Calculated properties

- Ir in place of one Si atom 1.6 Å below the Ni/Si-terminated NiSi(010) surface, axes b < a < c: rev-vdW-DF2 (remark: a host atom moved far off its site; metastable, as a structure with a displaced host atom lies lower) Ir height above the topmost atoms of the clean surface -1.30 Å, Δr(Ir) relative to the lattice site 0.73 Å, shortest Ir–Si distance 2.29 Å, shortest Ir–Ni distance 2.45 Å, Bader net atomic charge Q(Ir) -1.05 e, maximal displacement magnitude among host atoms 1.49 Å